Simulation summary

We ran PET-MAD-S 1.6 (machine-learned potential) on Ga$_3$Al$_3$P$_2$Sb$_4$ (No. 156) and found that its ΔH$_f$ is -0.29 eV atom⁻¹.

We ran HISS on BaPbO3 (R3m) (remark: doubtful) and found that its calculated direct band gap is 1.492 eV.

We ran DFT-r2SCAN on Sn3SeTe2 (P3m1) and found that its lowest zone-center optical phonon frequency (negative if imaginary) is 44.48 cm⁻¹.

We ran HSE06+D3(BJ) on In$_3$Ga$_5$Se$_5$S$_3$ (No. 156) (4 GPa) and found that its mean atomic volume is 22.2 A^3/atom.

When ordered Ge$_{0.25}$Si$_{0.75}$ (No. 122) (uniaxially strained by -3% along [100]) is calculated with MACE-MPA-0 (machine-learned potential), the mean atomic volume is 20.9 A^3/atom.

We ran M06-2X on magnesium acetylide (MgC$_2$) (No. 136) ((001) in-plane biaxial strain of -0.5%) and found that its calculated band gap E$_g$ is 6.56 eV.

When Sc$_3$Ni$_2$Zn (No. 123) is calculated with DFT-PBEsol, the ΔH$_f$ is -0.46 eV atom⁻¹.

When In4Al2AsP5 (P3m1) is calculated with DFT (LDA) (remark: doubtful: it includes the strain energy of another functional's geometry), the ΔH$_f$ is -0.31 eV atom⁻¹.

When CaAlGa$_3$O$_7$ (No. 1) (uniaxially strained by +1% along [010]) is calculated with DD-RSH-CAM, the calculated band gap E$_g$ is 6.98 eV.

We ran B1WC on NaTlAg$_2$Te$_2$ (No. 164) and found that its calculated direct band gap is 1.094 eV.

When Pb$_4$Ir$_2$Pt$_2$C$_3$N (No. 69) is calculated with DFT-PBEsol, the ΔH$_f$ is 0.71 eV atom⁻¹.

When KNaCaSn (F-43m) is calculated with DFT-HSE06 (remark: doubtful: it includes the strain energy of another functional's geometry), the ΔH$_f$ is -0.29 eV atom⁻¹.

We ran DFT-PBEsol on AuZn (No. 221) (in the unit cell of AuCu) (remark: without LO-TO splitting) and found that its highest phonon wavenumber at q = 0 (without LO–TO splitting) is 181 cm⁻¹.

We ran DFT-PBEsol on Mg3HgRhNi (C2) and found that its v$_L$ (polycrystal) is 3.888 km s⁻¹, its polycrystalline transverse sound velocity is 2.001 km s⁻¹ and its Debye temperature from elastic constants is 256.6 K.

We ran r2SCAN+rVV10+SOC on RuCu$_2$Al$_2$ (No. 8) and found that its DOS within ~0.2 eV of E$_F$ is 0.292 states/eV per atom.

We ran vdW-DF3-opt1 on A15 Nb$_3$Te and found that its ΔH$_f$ is -0.19 eV atom⁻¹.

When Y$_3$Sc$_2$GaN$_6$ (No. 65) (in the unit cell of Y$_3$Sc$_2$InN$_6$) is calculated with DFT-HSE06, the calculated direct band gap is 1.278 eV.

When B$_4$AsP$_3$ (No. 215) is calculated with DFT-r2SCAN, the mean atomic volume is 12.1 A^3/atom.

We ran r2SCAN+SOC on RbKSb2S4 (C2) (+1.6% biaxial strain in the (001) plane) and found that its mean atomic volume is 32.4 A^3/atom.

When GaB$_2$NAs$_2$ (No. 156) is calculated with DFT-r2SCAN, the mean atomic volume is 13.1 A^3/atom.

When HgMoF6 (R-3m) is calculated with DFT-PBEsol (remark: without LO-TO splitting), the highest phonon wavenumber at q = 0 (without LO–TO splitting) is 702 cm⁻¹.

We ran BEEF-vdW on NiWF$_6$ (No. 148) and found that its ΔH$_f$ is -2.23 eV atom⁻¹.

We ran HSE06+D3(BJ) on Sc$_2$CH$_2$ (No. 164) and found that its calculated band gap E$_g$ is 0.00 eV.

When La$_3$Zn$_3$SiGe$_2$ (No. 155) is calculated with DFT (LDA), the DOS within ~0.4 eV of E$_F$ is 0.663 states/eV per atom and the mixing energy relative to LaZnSi and LaZnGe in the P$\bar{6}$m2 structure is -0.637 meV/atom.